We ran DFT-PBEsol on NaFeNb2O6 [P4/mmm] (at 10 GPa) and found that its magnetic moment is 0.3 μ_B/atom. We ran hybrid DFT (HSE06) on TiNbO4 [P-4m2] and found that its largest local magnetic moment (spin contribution) is 0.581 μB. When Ba2CeSnO6 [P4/mmm] is calculated with MACE-MPA-0 (machine-learned potential), the shear modulus (VRH average) is 60.71 GPa, the aggregate Young's modulus Y (VRH) is 154.7 GPa, the C11 is 198.8 GPa, the C12 is 85.35 GPa, the C13 is 66.49 GPa and the C33 is 195.7 GPa. We ran DFT-PBEsol on CuMnO2 [C2/m] (+0.75% uniaxial strain along [010]) (remark: doubtful) and found that its mean strain normal to the load axis is -0.232 %. We ran rigid-ion Morse (force field) on Ba3Zr2SnO9 [Cmmm] and found that its shear modulus (VRH average) is 99.75 GPa, its aggregate Young's modulus Y (VRH) is 250.5 GPa, its Voigt-Reuss-Hill Poisson ratio ν_VRH is 0.255, its polycrystalline longitudinal sound velocity is 6.820 km s⁻¹, its isotropic aggregate V_S is 3.909 km s⁻¹ and its Θ_D (elastic) is 529.8 K. We ran DFT-PBEsol on PbFCl-type SrFI (remark: doubtful) and found that its orientationally averaged effective hole mass (harmonic average) is 0.839 mₑ. When ordered Ga0.5Al1.5BN3 [P3m1] is calculated with PET-MAD-S 1.6 (machine-learned potential), the C44 is 111.9 GPa. When Ru2CoNiAl4 [R-3m] is calculated with DFT-PBE, the E_form is -0.7 eV per atom. We ran DFT-PBE on In5GaP6 [Pm] (uniaxial strain ε = -3% along [010]) and found that its calculated energy gap is 0.7 eV. When CoNiGeSi [Pmm2] (-2.4% biaxial strain parallel to (010)) is calculated with DFT-PBEsol, the d_max from Ni to its first coordination shell is 2.388 Å and the perpendicular strain ε_⊥ along the (010) normal is 2.866 %. We ran MACE-MPA-0 (machine-learned potential) on ordered Mg0.5Zn0.5WO4 [P2] (remark: without LO-TO splitting) and found that its highest optical phonon frequency at Γ is 849 cm⁻¹. We ran DFT-PBEsol on Fe2PBr [R-3m] (at 9 GPa) and found that its relative volume change is -6.394 %. We ran HSE06@PBE on Mg2CdCaSe4 [Cm] (+1% biaxial strain parallel to (001)) and found that its calculated energy gap is 2.7 eV. We ran GW (G0W0@PBE) on SnSi3 [P-4m2] and found that its calculated energy gap is 0.7 eV. When WTi3Si4 [Pmm2] (uniaxial strain ε = -1.5% along [001]) is calculated with DFT (r2SCAN), the unit cell dimension a is 3.034 Å, the b-axis lattice constant is 8.125 Å, the c-axis lattice parameter is 4.762 Å, the calculated density is 6.220 g/cm3, the mean nearest-neighbor separation is 2.616 Å and the min. Si–1NN distance is 2.594 Å. When ordered HfMoS1.5Te2.5 [Pm] is calculated with r2SCAN+D3(BJ), the mean first-shell distance at the Hf site is 2.700 Å.